SCAN run on Cd2STe (space group P3m1) finished: electron effective mass = 0.10 m_e
EAM (force field) run on MgZrAuAg (space group F-43m) finished: shear modulus (Hill average) = 26.97 GPa, Young's modulus (Hill average) = 75.11 GPa, elastic constant C11 = 126.3 GPa, elastic constant C12 = 111.6 GPa, elastic constant C44 = 59.18 GPa, Poisson's ratio (Hill average) = 0.393
GGA-PBEsol run on barium tantalum oxide BaTa2O6 (space group P-31m), biaxial ε∥ = +0.8%, (0001) plane finished: energy relative to the unstrained cell = 1.601 meV/atom, mean in-plane stress, positive in tension = 2.226 GPa
GGA-PBEsol run on Au2CuAgIn8 intermetallic (space group I4/mmm) finished: density of states within about 0.4 eV of the Fermi level = 0.332 states/eV per atom, highest zone-centre vibration of the computed cell = 165.5 cm⁻¹, energy of mixing from AuCuIn4 and AuAgIn4 in the P4/mmm structure = 0.841 meV/atom
GGA-PBEsol run on Ti5Ga intermetallic (space group Cmmm), +2% [001] uniaxial strain finished: density of states within about 0.2 eV of the Fermi level = 1.276 states/eV per atom, energy relative to the unstrained cell = 1.682 meV/atom, uniaxial stress, positive in tension = 1.519 GPa
HSE run on D019 WCo3 (space group P6_3/mmc), -2% [0001] uniaxial strain finished: magnetic moment = 0.63 μB/atom
GGA-PBEsol run on HfNb2Au intermetallic (space group P4/mmm) finished: calculated band gap = 0.00 eV
MACE-MPA-0 (machine-learned potential) run on HfNb2 intermetallic (space group P-6m2) finished: lowest optical phonon at the zone centre (negative if imaginary) = -94.57 cm⁻¹